MnY3O6 (space group No. 13); r2SCAN+U; maximum local magnetic moment 3.22 Bohr magnetons